DFT results

When a RuIn3(001) slab (P42/mnm, no. 136) (10.9 Å slab) is calculated with GGA-PBE, the E_vac − EF is 4.18 eV.

When the point defect In_Ga in ordered Ga0.2Al0.8N (R3m, no. 160) (substituted fraction x = 1/4) is calculated with PET-OMat-S (machine-learned potential), the substitution energy E_sub is 1.87 eV.

When H substituting for O (3-fold site) in monoclinic HfO2 (P21/c) (1 in 16) is calculated with GGA-PBE, the total spin moment ms of the cell is 1 μ_B and the largest single-site spin moment (m_max) is 0.119 μ_B.

We ran GGA-PBEsol on CdInAlO4 (R3m) and found that its C13 is 131.2 GPa, its C33 is 295.7 GPa, its C44 is 22.08 GPa, its Poisson's ratio from the Hill-averaged bulk and shear moduli is 0.394, its isotropic aggregate VP is 5.933 km s⁻¹ and its aggregate shear-wave velocity VS is 2.482 km s⁻¹.

We ran r²SCAN on Ga substituting for Si in La2FeCoSi2 (P-4m2) (1 in 8) and found that its near-Fermi-level density of states (DOS, window half-width ≈ 0.4 eV) is 0.567 states/eV per atom.

We ran r²SCAN on the (010) surface of Sb4SeTe5 (Cm) (8.5 Å film) (remark: doubtful: it includes the strain energy of another functional's geometry) and found that its surface energy per unit area is 0.22 J/m^2.

We ran GGA-PBE on the (11-20) surface of thallium bismuth sulfide (TlBiS2) (R-3m, no. 166) (4.2 Å slab) and found that its EA is 3.01 eV.

When the point defect F_O (site 4 of 8) in ordered Sn0.25Ge0.25Si0.5O2 (Pm, no. 6) (12.5% F doping) is calculated with r²SCAN, the lattice constant a is 4.640 Å, the lattice constant b is 2.912 Å, the lattice parameter c is 9.384 Å, the ⟨d⟩ from the doped site to its 3 NNs is 2.181 Å and the ΔV/V (per-atom volumes) is 13.43 %.

We ran GGA-PBE on the (100) surface of WMoSi4 (C2/m) (7.9 Å film) and found that its calculated bandgap is 0.00 eV.

We ran GGA-PBEsol on ordered CdS0.5Te0.5 (P3m1, no. 156) (remark: doubtful) and found that its C44 is 11.39 GPa, its Poisson's ratio from the Hill-averaged bulk and shear moduli is 0.378, its isotropic aggregate VP is 3.451 km s⁻¹, its aggregate shear-wave velocity VS is 1.528 km s⁻¹ and its elastic-constant Debye temperature TD is 166.7 K.

When the point defect Zn_Al in Cr2AlB2 (Cmmm, no. 65) (substituted fraction x = 1/5) is calculated with GGA-PBEsol, the near-Fermi-level density of states (DOS, window half-width ≈ 0.4 eV) is 0.591 states/eV per atom.

When GeSiCSn (P3m1, no. 156) is calculated with GGA-PBE, the lattice constant a is 3.766 Å, the lattice parameter c is 12.40 Å, the volumetric mass density is 5.046 g/cm^3, the average nearest-neighbor distance is 2.196 Å and the average distance between Ge and its 3 nearest neighbours is 2.353 Å.

When the (010) surface of scandium(III) selenide (Sc2Se3) (Pnma, no. 62) (5.7 Å slab) is calculated with PW91 (remark: doubtful: it includes the strain energy of another functional's geometry), the surface energy per unit area is 0.61 J/m^2.

When the (110) surface of ZnO (F-43m) (9.8 Å film) is calculated with GLLB-SC, the calculated minimum direct band gap is 2.766 eV. Experimentally, bulk ZnO (zinc blende, F-43m) has a band gap of 3.27 eV.

We ran r2SCAN+D3(BJ) on ordered BiSbSe1.5Te1.5 (Cm, no. 8) (remark: doubtful) and found that its reciprocal of the direction-averaged inverse hole effective mass is 0.438 m_0.

We ran GGA-PBE on a (0001) film of indium (In) (~14 Å thick) and found that its E_vac − EF is 3.86 eV.